Calculated properties

tetragonal CuLi2NaBr4 in I-42m; r2SCAN+rVV10; formation energy -1.34 eV/atom
orthorhombic CuPdZrHf in Amm2; r²SCAN; formation energy -0.39 eV/atom